| compound | space group | case | method | remark | result |
|---|---|---|---|---|---|
| lanthanum cobalt gallium boride (LaCo2Ga2B) | P4/mmm, #123 | - | OFR2 | - | net magnetic moment μ 0.27 μB per atom |
| Nb3Mo3NiAl | Pmm2 | - | PBEsol | - | mass density 8.779 g/cm^3; mean nearest-neighbor separation 2.541 Å; lattice constant a 4.950 Å; lattice parameter b 4.995 Å; unit-cell edge length c 4.989 Å; Ni-site bond length averaged over the 12 nearest neighbours 2.779 Å |
| ZrZnIn | P63/mmc | - | PET-OMAD-S (machine-learned potential) | doubtful: the cell is unstable against strain in DFT | single-crystal elastic constant C44 23.46 GPa; νH 0.433 |
| intermetallic Eu2Bi3 | Immm, #71 | - | r²SCAN | - | average volume per atom 33.7 Å^3/atom |
| lanthanum copper phosphide (LaCuP) | I4_1md, #109 | - | PET-MAD-S 1.6 (machine-learned potential) | - | K0 89 GPa |
| AlBN2 | Pm, #6 | external pressure of 10 GPa | HSE03 | - | computed minimum direct energy gap 4.173 eV |
| Sn2GeSi | Pmm2, #25 | ε = -2.25% along [010], all other strain components zero | SevenNet-0 (machine-learned potential) | doubtful: it relaxed to a cell whose proportions differ from the given one's by over 8% | total energy per atom referenced to zero strain 3.405 meV per atom; axial stress under uniaxial loading (tensile positive) -1.683 GPa |
| In3GaTe2Se2 | R3m, #160 | - | PET-MAD-S 1.6+D3(BJ) (machine-learned potential) | - | single-crystal elastic constant C44 10.45 GPa; νH 0.265 |
| 1T-ZrTe2 | P-3m1, #164 | ε = +4.5% along [1-100], all other strain components zero | r2SCAN+D3(BJ) | - | mean nearest-neighbor separation 2.911 Å; min. Zr–1NN distance 2.911 Å; longest Zr–neighbour distance in the first coordination sphere 2.943 Å |
| Ba2TeCl2 | P-3m1, #164 | - | PET-OMat-S (machine-learned potential) | - | single-crystal elastic constant C44 16.63 GPa; νH 0.305; aggregate compressional wave velocity VP 3.309 km/s; polycrystalline transverse sound velocity 1.753 km/s; elastic-constant Debye temperature TD 173.2 K |
| aluminum hafnium tantalum oxide (AlHfTaO6) | P4_2nm, #102 | - | r2SCAN+D3(BJ)-ATM | - | computed minimum direct energy gap 3.400 eV |
| V4SiSnC2 | P-6m2, #187 | lattice fixed to that of V4GaSnC2 | r²SCAN | without LO-TO splitting | highest phonon wavenumber at q = 0 (without LO–TO splitting) 646 cm-1 |